Computed values

Calculations on Co1 W1(11-20) (space group P-6m2) (8.1 Å thick film) with DFT-PBEsol yield a surface energy of 3.01 J/m2.